Calculated properties

According to r2SCAN+rVV10, Pa3O5Cl5 (Amm2) has a volume of 22.0 Å3/atom.
At the DFT-r2SCAN level, MnCo2Ni (Fm-3m) shows a volume of 11.4 Å3/atom.
According to DFT-r2SCAN, KIr2P2 (I4/mmm) has a volume of 20.2 Å3/atom.
According to DFT-r2SCAN, TcAs (Pnma) has a volume of 15.3 Å3/atom.
At the r2SCAN+U level, La2CoAl2O7 (P-42_1m) shows a volume of 13.9 Å3/atom.
At the optB86b-vdW level, (PHICl)(PHI2) (P1) shows a volume of 26.1 Å3/atom.
At the DFT-r2SCAN level, K2MgC4 (I-42d) shows a volume of 20.8 Å3/atom.
According to rev-vdW-DF2, Ta3I4Cl3 (Pa-3) has a volume of 28.9 Å3/atom.
According to DFT-r2SCAN, LiZr2N3 (Immm) has a volume of 11.7 Å3/atom.
According to DFT-r2SCAN, NiPtTe (Pnma) has a volume of 16.6 Å3/atom.
At the DFT-r2SCAN level, Gd2MgSe4 (I-42d) shows a volume of 28.4 Å3/atom.
At the PBE0 level, CaThF6 (P-6) shows a volume of 15.1 Å3/atom.
At the r2SCAN+U level, LiRuWO6 (P-42_1m) shows a volume of 10.8 Å3/atom.
According to DFT-r2SCAN, LaLuF6 (Pmc2_1) has a volume of 13.2 Å3/atom.
At the DFT-r2SCAN level, LiMnN2 (Pna2_1) shows a volume of 10.7 Å3/atom.
At the DFT-r2SCAN level, CoOsBe4 (P321) shows a volume of 9.9 Å3/atom.
According to DFT-r2SCAN, KSi2N3 (C2/c) has a volume of 12.2 Å3/atom.
According to DFT-r2SCAN, NbSi (Pnma) has a volume of 15.4 Å3/atom.
At the DFT-r2SCAN level, LiMnN (F-43m) shows a volume of 10.0 Å3/atom.
At the rev-vdW-DF2 level, LuOCl (lutetium oxychloride) (R-3m) shows a volume of 18.4 Å3/atom.
According to DFT-r2SCAN, YWO4Cl (C2/m) has a volume of 17.4 Å3/atom.
According to DFT-PBE, La2IrSi2 (Cc) has a volume of 22.2 Å3/atom.
At the DFT-r2SCAN level, Tl2HfCl6 (thallium hafnium chloride) (Fm-3m) shows a volume of 28.1 Å3/atom.
According to DFT-HSE06, EuTiNb2N4 (P-3m1) has a volume of 11.2 Å3/atom.